DFT results

Compound  Space group  Case  Functional  Remark  Result
Ag5Cu2  R-3m  (11-20) surface, 4.2 Å film  PBEsol  -  calculated electronic band gap 0.0 eV
Cs2NiBrCl5  No. 107  substitutional I on the Cl site (site 1 of 2), 20% I-doped  MN12-SX  -  calculated HOMO-LUMO gap 2.080 eV
CoPtCu(110) surface  No. 99  5.7 Å thick film  WC  doubtful: it includes the strain energy of another functional's geometry  surface formation energy 2.5 J/m^2
La2Ni2O5  No. 84  -  HSE06  -  Hill shear modulus 62.73 GPa; Hill-averaged Young's modulus 164.4 GPa; elastic stiffness c11 227.8 GPa; elastic stiffness c12 107.6 GPa; elastic stiffness c13 77.70 GPa; elastic stiffness c33 328.2 GPa